First-principles data

LaAuGa2 in R-3m, +3% biaxial strain in the (0001) plane by PET-MAD-S 1.6 (machine-learned potential) => energy relative to the unstrained cell 20.39 meV/atom, mean in-plane stress, positive in tension 4.645 GPa